Calculated properties

formula; space group; system; theory; remark; outward displacement from the bulk site [Å]; lateral displacement from the bulk site [Å]; Bader charge [e]; shortest B-B distance [Å]
hexagonal zirconium diboride (10-10); P6/mmm; AlB2 structure type, 16.5 Å relaxed slab, surface cell 1×1, cleavage spacing 0.91 Å, B/Zr terminated faces, at the Zr-terminated surface the B atom lying 1.75 Å below the outermost atom; r2SCAN; r2SCAN probably overstates the clean faces' magnetism; 0.02; 0.00; -0.84; 1.82